| crystal | symmetry | method | remark | density of states within about 0.2 eV of the Fermi energy [states/eV per atom] |
|---|---|---|---|---|
| D019 InTi3 | #194 | r²SCAN | doubtful | 0.743 |